DFT results

A complex of C at the N position and Zr at the Al position (C_{N}–Zr_{Al}) in AlN was studied in HSE06 hybrid DFT (remark: C_N–Zr_Al(+4) may not be converged; shallow levels aren't counted), where its highest charge state in which the defect is stable equals 4 e.
The (010) surface of As4Se2S3 (space group C2/c) (ending in S over Se2S2, from the bulk band edges) was studied in r2SCAN+rVV10, where its IP equals 5.15 eV.
tetradymite-type Sb₂Te₂Se (space group R3̄m) was studied in r2SCAN+rVV10 with HSE06 band edges, where its p-type doping limit above the VBM equals -0.46 eV and its n-type pinning energy below the conduction band minimum equals 0.05 eV.
Within r2SCAN meta-GGA, a self-trapped hole in MgZn2O3 (space group Imm2) (remark: no self-trapped carrier was found) is found to have a self-trapping energy of 0.00 eV.